Computed values

We ran r²SCAN on PdPtIn2 (space group P4/mmm) and found that its ρ is 12.56 g/cc and its total DOS at the Fermi energy is 0.315 per eV per atom.
When Ni3Nb2Si Laves phase is calculated with r²SCAN, the ρ is 8.35 g/cc, the decomposition energy (negative if stable) is 9 meV/atom, the E_coh per atom is 5.75 eV atom⁻¹ and the total DOS at the Fermi energy is 0.59 per eV per atom.